DFT results

DFT-HSE06 predicts that La(SeO3)F (space group P21/c) has a calculated Eg (direct) of 5.97 eV and a calculated band gap including spin-orbit coupling of 5.84 eV.

DFT-r2SCAN predicts that SrZnIn (space group P-6m2) has a hyperbolic bandwidth of 0.00 eV and an average interband ε₂ between 800 and 2500 nm of 21.